crystal, space group, case, experiment, functional, electron work function [eV]
PdSn, -, "thin (010)-oriented layer, thickness of about 8 Å, with substitution of the outermost Pd by Ag", -, DFT-PBE, 4.25
FeCoPt2, Pmmm, "(110) surface, 4.3 Å film", -, BLYP, 4.66
GeSiP2, Cm, "(010) surface, 8.6 Å film", -, DFT (r2SCAN), 5.08
monoclinic InSn(010), C2/m, d_slab = 8.5 Å, -, DFT-PBE, 3.94
tetragonal LiCuO(100), I4/mmm, d_slab = 8.5 Å, -, DFT-PBE, 5.33
cubic Mg₂AgZn(110), Fm-3m, d_slab = 11.7 Å, -, DFT-PBE, 4.00
orthorhombic Ta₂GaAl(110), Pmmm, d_slab = 11.6 Å, -, DFT-PBEsol, 4.69
β-La(001), -, d_slab = 20.4 Å, "La (α, hexagonal, P63/mmc): work function = 3.5 eV", DFT-PBE, 2.80